Calculated properties

## Ti5Cu4Al (P4/mmm, no. 123)
GGA-PBEsol results
compression modulus: 134 GPa

## Co4PdNi (P-6m2, no. 187)
GGA-PBEsol results
compression modulus: 228 GPa

## Mg2HgSSe2 (Cmc21)
DFT-LDA results
compression modulus: 57 GPa

## AgAl2Se4 (P-42m, no. 111), with the lattice vectors of AgAl2Te4
HSE06 hybrid DFT results
compression modulus: 11 GPa

## PdZn (Pmmn, no. 59)
r2SCAN meta-GGA results
compression modulus: 140 GPa

## NiAlAsSe (R3m, no. 160)
PET-OMat-S (machine-learned potential) results
compression modulus: 70 GPa

## Ta2Nb2Cr6CoNi (P2/m)
MACE-MPA-0 (machine-learned potential) results
compression modulus: 206 GPa

## VRuCo2 (P4/mmm)
GGA-PBEsol results
compression modulus: 286 GPa

## MnIr2Zn (P4/mmm, no. 123)
GGA-PBEsol results
remark: not the ground state
compression modulus: 264 GPa

## ScPt2Cd (P4/mmm)
GGA-PBEsol results
compression modulus: 160 GPa

## LiCuSnTe3 (P21/m, no. 11)
PET-OMAD-S (machine-learned potential) results
compression modulus: 32 GPa

## TiFePt2 (I4/mmm, no. 139)
HSE06 hybrid DFT results
compression modulus: 213 GPa